DFT results

When the reaction MoCp(CO)2(NO)* → MoCp(CO)(NO)* + CO* on Mo(110) precovered with 11.4 O per nm² (1.75 nm² cell) is calculated with rev-vdW-DF2 (remark: the layer has a lower arrangement that the search missed; the barrier may be too high, as the path starts above the reactants' lowest state; the layer rearranges into a higher form than its reference, and a lower one may exist), the d(Mo–C) at the transition state for the bond being cleaved is 2.67 Å, the transition-state imaginary-mode wavenumber with immobile slab atoms, sign dropped is 248 cm^-1, the Bader charge on the adsorbate in the transition state (net) is -1.59 e and the E_ZPE(TS) − E_ZPE(IS) is -0.01 eV.